## Na3CaLuSe4 [P-43m]
GGA-PBE results
electron effective mass: 0.32 electron masses